Computed values

Calculations on WS2 (dopant: Nb, doping density: 10^20.43/cm³, growth: 1100 °C at anion share 0.85) with VASP (PBEsol with hybrid band edges) yield a common logarithm of the number of holes per cubic centimeter of 20.43 and a dopant supersaturation of -0.0725 eV.
With DFT (r2SCAN), we obtain for SrAgSF (P4/nmm) a D_calc of 5.43 g/cm3, an E_compound − E_competing phases of -17 meV/atom and a cohesive energy of 4.38 eV atom⁻¹.
With DFT (PBEsol), we obtain for LaAl6 (Cmmm) a calculated VBM–CBM gap of 0.0 eV.
With DFT (PBE), we obtain for LaPd (Pm-3m) an enthalpy of formation of -0.7 eV atom⁻¹. As measured, LaPd (Cmcm) has a formation enthalpy of -0.79 eV/atom (298 K, high temperature calorimetry).
With RPBE, we obtain for the (103) surface of TbNi2Ge2 (I4/mmm) a ΔE_C (RPBE) of 2.69 eV, a ΔE_O (RPBE) of -0.80 eV and a RPBE adsorption energy of C relative to that of O of 3.49 eV.
Calculations on BaPr4Ni5 (Cmcm) with DFT (PBEsol) (remark: 4f moments left out) yield a net magnetic moment μ of 0.0 μB/atom.
Calculations on GdAlSi (I41md) with DFT (r2SCAN) yield a net magnetic moment μ of 0.0 μB/atom.
With DFT (PBE), we obtain for a (100)-oriented Ta4N5 surface (I4/m) a surface energy of 1.7 J/m^2.
Calculations on LaTe3 (lanthanum tritelluride) (Cmcm) with rev-vdW-DF2 yield an enthalpy of formation of -1.1 eV atom⁻¹.
With r2SCAN+rVV10, we obtain for Li3(TeO3)(OH) (P21/m) a hole polaron level above the VBM of 1.14 eV and a stabilisation energy of the self-trapped hole relative to the delocalised hole of 0.40 eV.
Calculations on a (112)-oriented BaPt2Ag2 surface (I4/mmm) with DFT (PBE) yield a WF of 4.1 eV.
Calculations on BaZnBr4 (Pnna) with DFT (r2SCAN) yield an enthalpy of formation of -1.8 eV atom⁻¹.
With r2SCAN+rVV10, we obtain for CaRu2Si2 (I4/mmm) an enthalpy of formation of -0.8 eV atom⁻¹.
Calculations on Ba5Nb2Sb2O15 (P-3m1) with the learned potential PET-MAD, at its own relaxed structure and not DFT's yield a mean atomic volume of the MLFF-optimized structure of 14.40 Å³/atom, a ML-potential energy of formation for structures optimised with the same potential of -2.736 eV atom⁻¹ and a formation energy with respect to competing phases, with relaxations and energies from the same ML interatomic potential of 40 meV/atom.
Calculations on LiSnP3O9 (P-1) with DFT (r2SCAN) yield a V/N of 13 Å³/atom.
With r2SCAN+rVV10, we obtain for Tl3AlF6 (thallium hexafluoroaluminate) (C2/m) a V/N of 17 Å³/atom.
Calculations on a (0001)-oriented Ti3Sn2C2 surface (P-3m1) with PET-MAD yield a transition-state energy for H2 dissociation (MLIP energies and geometries) of 0.99 eV, a MLIP molecular adsorption energy of H2 (MLIP-relaxed structures) of -0.12 eV and an E_ads(dissociated H2, adjacent fragments, MLIP//MLIP) of 0.28 eV.
With hybrid DFT (HSE06), we obtain for chalcopyrite-type CuPN2 a calculated minimum direct energy gap of 3.64 eV.
Calculations on Na2PdF4 (P21/c) with DD-r2SCANH with spin-orbit coupling yield an energy by which the lowest direct gap exceeds the band gap with the DD-r2SCANH functional of 0.15 eV.
With r2SCAN+rVV10, we obtain for a (112)-oriented Th2RuSnGe2 surface (Imm2) a surface energy of 1.1 J/m^2.
Calculations on an Al3InP4 region 0.65 µm thick with a doping level of 1 × 10¹⁵ cm⁻³ with VASP (PBE) (remark: an upper limit) yield a log10 of the tunneling current density at breakdown of -20 A/cm².
Calculations on a crystal of GaSb with zinc doping of 10^19.56 per cm³, thermally annealed at 400 °C following 550 °C growth at anion share 0.75 under hydrogen at 10^−1 bar with HSE (33% exact exchange) defect energies in mass action (remark: in holes, at the solubility limit) yield a log₁₀ of the upper limit on doping in cm⁻³ of 20.42.
With r2SCAN+rVV10, we obtain for a (0001)-oriented LaAuSb surface (P63/mmc) a surface energy of 1.3 J/m^2.
Calculations on Pd/Rh(100) grown at 600 K with a flux of 7 ML s⁻¹ with PBE hop and exchange barriers with kinetic Monte Carlo yield an atoms embedded in the seed layer by exchange of 0.0 %.